crystal; space group; case; functional; remark; result
HfTi4C5; I4/m; v_{Hf}^0, 40-atom cell; HSE12s; -; density of states within about 0.4 eV of the Fermi level 0.159 states/eV per atom
WMo2VTe8; P-6m2; neutral vanadium on the Te site (site 1 of 4), 36-atom cell; rVV10; doubtful: the moment doesn't fit the electron count, so bands are partly filled on this k-mesh; "net spin moment of the cell 2.375 μB; largest spin moment on one atom 0.943 μB"
BiSbSeTe2; -; sheet; HSEsol; -; electron affinity 4.54 eV
MgAl2GeO6; C2/c; (100) surface, 7.9 Å film; PBEsol; -; ionization potential 7.35 eV
BaPd2PAs; I4/mmm; v_{P}^0, 30-atom cell, from the pure elements; r2SCAN; -; formation energy 0.85 eV
Ca5Ag; P4/mmm; -; r2SCAN+SOC; doubtful: it includes the strain energy of another functional's geometry; formation energy -0.09 eV/atom
(10-11)-oriented Ir3Cu2 surface; R-3m; 4.6 Å film; BEEF-vdW; doubtful: the cells may differ in a second way, such as a distortion that only some of them made, so their differences needn't come from the stated change; density of states within about 0.2 eV of the Fermi level 1.411 states/eV per atom
In4Se3S; -; sheet; HSEsol+SOC; doubtful; electron affinity 4.31 eV
Sc4N2Te3; Pnma; -; HSE06; doubtful: it includes the strain energy of another functional's geometry; formation energy -1.65 eV/atom
Ti2PBi; P6_3/mmc; P_{Bi}^0, 32-atom cell, from the pure elements; SevenNet-0 (machine-learned potential); -; formation energy -1.42 eV
FeCo2S4; I4_1/amd; v_{Co}^0, 28-atom cell, from the pure elements; PBEsol; -; formation energy 1.90 eV
(110)-oriented SrPdTe surface; I4_1md; 4.7 Å film; r2SCAN; -; ionization potential 3.85 eV
UPTe; I4/mmm; P_{Te}^0, 30-atom cell; v2-sregTM; -; "density of states within about 0.4 eV of the Fermi level 1.110 states/eV per atom; spin polarisation near the Fermi level 65.01 %; net spin moment of the cell 17.15 μB; largest spin moment on one atom 1.802 μB"
Cs2Al2P2S; C2/m; (010) surface, 9.9 Å film; TM; -; electron affinity 1.91 eV
Ba4SnP; P4/mmm; -; PBEsol; -; "elastic constant C33 53.21 GPa; elastic constant C44 5.74 GPa; Poisson's ratio (Hill average) 0.327; longitudinal speed of sound in a polycrystal 2.869 km/s; transverse speed of sound in a polycrystal 1.456 km/s; elastic Debye temperature 141.0 K"
TiSi3O8; P2/m; N_{O} (site 4 of 4), 6.25% N; r2SCAN; -; "net spin moment of the cell 0.999 μB; largest spin moment on one atom 0.599 μB"